Al3BN6Sc2 (P3m1)
functional: GGA-PBE
formation energy: -1.14 eV/atom

Be4MoCr (P-3m1)
functional: GGA-PBE
formation energy: -0.24 eV/atom

Al2BaO6Sn (I-42m)
functional: r²SCAN
remark: doubtful: it includes the strain energy of another functional's geometry
formation energy: -2.60 eV/atom

N2ScY (P3m1)
functional: r2SCAN+rVV10
remark: doubtful: it includes the strain energy of another functional's geometry
formation energy: -2.14 eV/atom

I6Na2Pd (Fm-3m)
functional: PET-OMat-S (machine-learned potential)
formation energy: -0.66 eV/atom

CoSi2V (P21)
functional: GGA-PBEsol
formation energy: -0.54 eV/atom

Ni2PdSi4Zr (Pm)
functional: GGA-PBE
remark: doubtful: it includes the strain energy of another functional's geometry
formation energy: -0.45 eV/atom

TaNbW2 (C2/m), C2/m order with 44% unlike pairs
functional: GGA-PBE
formation energy: -0.06 eV/atom